{"formula": "Sc4TiO4Se4", "sg": "C2/m", "xc": "hybrid DFT (HSE06)", "calculated band-gap energy [eV]": 0.63}
{"formula": "Au2Zn3Sn2", "sg": "P63/mmc", "case": "In_{Sn} defect, 1 in 12", "xc": "HISS", "average DOS within approximately ±0.4 eV of the Fermi level [states/eV per atom]": 0.263}
{"formula": "La2ScGe2", "sg": "P4/mbm", "case": "La_{i}^× defect, 30-atom cell, from the pure elements", "xc": "DFT (r2SCAN)", "formation energy E_f [eV]": 3.42}
{"formula": "TiV6Mn2 (100) surface", "sg": "C2/m", "case": "8.8 Å film", "xc": "hybrid DFT (HSE06)", "average DOS within approximately ±0.2 eV of the Fermi level [states/eV per atom]": 0.713}
{"formula": "CuAs7PS7Br", "sg": "P21/c", "case": "Se_{Br} defect, 1 in 4", "xc": "optB88-vdW", "net spin magnetization integrated over the cell [μ_B]": 1.007, "maximum local spin moment [μ_B]": 0.123}
{"formula": "wurtzite magnesium selenide", "case": "Si_{Se} defect, 1 in 36", "xc": "r2SCAN+rVV10", "net spin magnetization integrated over the cell [μ_B]": 2, "maximum local spin moment [μ_B]": 0.758}
{"formula": "Ca2FePbO6", "sg": "P21/c", "case": "Na substituting for Ca, 1 in 8", "xc": "r2SCANh", "remark": "not the ground state", "calculated max. energy gap near EF [eV]": 1.174, "calculated energy gap between occupied and unoccupied states [eV]": 1.174, "net spin magnetization integrated over the cell [μ_B]": 15, "maximum local spin moment [μ_B]": 3.490}
{"formula": "LaYbH2O4", "sg": "Pm", "xc": "TPSS", "remark": "doubtful: the cell and its end members may not have kept one structure", "excess enthalpy over a mechanical mixture of P21/m YbHO2 and P21/m LaHO2 [meV/atom]": 28.28}
{"formula": "Pd3Te8", "sg": "R-3", "case": "Te_{Pd}^× defect, 33-atom cell, Pd-rich", "xc": "hybrid DFT (HSE06)", "remark": "doubtful: it includes the strain energy of another functional's geometry", "formation energy E_f [eV]": 2.55}
{"formula": "Mo2CrMn3", "sg": "R-3m", "case": "Ni_{Cr} defect, 1 in 4", "xc": "DFT (PBEsol)", "average DOS within approximately ±0.4 eV of the Fermi level [states/eV per atom]": 1.272}
{"formula": "InGaSSe", "sg": "Pmn21", "xc": "hybrid DFT (HSE06)", "calculated band-gap energy [eV]": 1.90}
{"formula": "WIr2Ga (110) surface", "sg": "P4/mmm", "case": "8.0 Å film", "xc": "DFT (PBEsol)", "average DOS within approximately ±0.2 eV of the Fermi level [states/eV per atom]": 0.705}
{"formula": "V3Zn2N", "sg": "P4132", "case": "Zn_{V}^× defect, 24-atom cell", "xc": "DFT (r2SCAN)", "greatest distance moved by any host atom [angstrom]": 0.128}
{"formula": "ScZr8", "case": "(10-10) film, about 7 Å thick ({11-20} on the underlying hexagonal axes), with Ti for the outermost Zr", "xc": "DFT (PBEsol)", "work function [eV]": 3.95}
{"formula": "dirubidium chromium tetrachloride (001) surface", "sg": "I4/mmm", "case": "7.9 Å film", "xc": "PBEsol+U", "remark": "doubtful: it includes the strain energy of another functional's geometry", "surface energy [J m-2]": 0.09}
{"formula": "ordered Hf0.8Zr0.2S2", "sg": "P-3m1", "case": "vanadium substituting for hafnium (site 1 of 2), 1 in 12", "xc": "rVV10", "net spin magnetization integrated over the cell [μ_B]": 1, "maximum local spin moment [μ_B]": 1.073}
{"formula": "VNi", "sg": "P4/mmm", "case": "(110) surface, 10.6 Å film", "xc": "MS-B86bl", "average DOS within approximately ±0.2 eV of the Fermi level [states/eV per atom]": 1.137}
{"formula": "Na2Li2CaBi2 (11-20) surface", "sg": "R-3m", "case": "7.4 Å film", "xc": "DFT (r2SCAN)", "electron affinity [eV]": 3.06}
{"formula": "KLaTa2O6", "sg": "Fm-3m", "case": "F_{O} defect, 16.7% F", "xc": "LAK", "average DOS within approximately ±0.4 eV of the Fermi level [states/eV per atom]": 0.339}
{"formula": "CoNiSi (001) surface", "sg": "Pnma", "case": "10.5 Å film", "xc": "DFT (r2SCAN)", "average DOS within approximately ±0.2 eV of the Fermi level [states/eV per atom]": 0.890}
{"formula": "Mo6Ag", "sg": "Fmmm", "case": "(010) surface, 8.8 Å film", "xc": "r2SCAN+D3(BJ)-ATM", "surface energy [J m-2]": 2.85}
{"formula": "Al4AsPSb2", "sg": "P2/m", "xc": "DFT (LDA)", "calculated band-gap energy [eV]": 0.00}
{"formula": "Ag3Zn4Al2", "sg": "C2/m", "case": "V_{Ag}^× defect (next to 2 Ag, 4 Al and 6 Zn), 36-atom cell", "xc": "hybrid DFT (HSE06)", "average DOS within approximately ±0.4 eV of the Fermi level [states/eV per atom]": 0.276}
{"formula": "potassium hexafluoroiridate(IV)", "sg": "P-3m1", "case": "He_{i}^× defect, 27-atom cell, from the pure elements", "xc": "DFT (PBEsol)", "formation energy E_f [eV]": 0.73}
{"formula": "V2FeGa (110) surface", "sg": "Ama2", "case": "3.7 Å film", "xc": "DFT (r2SCAN)", "calculated band-gap energy [eV]": 0.00}
{"formula": "VAu8", "sg": "I4/mmm", "xc": "MACE-MPA-0 (machine-learned potential)", "remark": "not the ground state", "volume [Å³/atom]": 17.8}
{"formula": "Al3B5N5P3", "sg": "Cm", "case": "V_{B}^× defect (site 1 of 5), 32-atom cell", "xc": "vdW-DF2", "remark": "doubtful: the moment doesn't fit the electron count, so bands are partly filled on this k-mesh", "net spin magnetization integrated over the cell [μ_B]": 0.500, "maximum local spin moment [μ_B]": 0.192}
{"formula": "Mn3Ga", "case": "thin film exposing the (10-10) face, about 9 Å thick", "xc": "PBEsol+DMFT", "remark": "not the ground state", "largest persistent d-electron local moment in the paramagnet [μ_B]": 2.617, "largest instantaneous d-shell magnetic moment [μ_B]": 3.079}
{"formula": "AgZnTe2", "case": "(110) film, about 9 Å thick, with Se for the outermost Te", "xc": "SOGGA", "remark": "doubtful: the cells may differ in a second way, such as a distortion that only some of them made, so their differences needn't come from the stated change", "average DOS within approximately ±0.2 eV of the Fermi level [states/eV per atom]": 0.564}
{"formula": "Ru2AgCu3 (010) surface", "sg": "Amm2", "case": "6.3 Å film", "xc": "HISS", "calculated band-gap energy [eV]": 0.00}
{"formula": "PdNi3Se6", "sg": "R3", "case": "V_{Ni}^× defect (site 3 of 3), 30-atom cell", "xc": "r2SCAN+rVV10", "average DOS within approximately ±0.4 eV of the Fermi level [states/eV per atom]": 0.555}
{"formula": "U3H2O10", "sg": "P-1", "case": "N_{O} defect (site 5 of 5), 1 in 20", "xc": "DFT (PBEsol)", "a-axis length [angstrom]": 5.444, "lattice parameter b [angstrom]": 5.849, "unit-cell edge length c [angstrom]": 7.399, "average distance from the dopant atom to the nearest neighboring atom [angstrom]": 1.896, "per-atom volume change ΔV/V0 [%]": -0.243}